Calculated properties

gaseous SnBr2, name: tin dibromide
functional: ωB97M-V//ωB97X-D3(BJ)
ΔE for cation relaxation from the neutral equilibrium structure: -0.23 eV
anion relaxation energy (E_relaxed − E_neutral geometry): -0.23 eV

gaseous Ni(EtCp), name: (ethylcyclopentadienyl)nickel
functional: ωB97M-V//ωB97X-D3(BJ)
remark: a ground state's spin is unsure
ΔE for cation relaxation from the neutral equilibrium structure: -0.03 eV
anion relaxation energy (E_relaxed − E_neutral geometry): -0.04 eV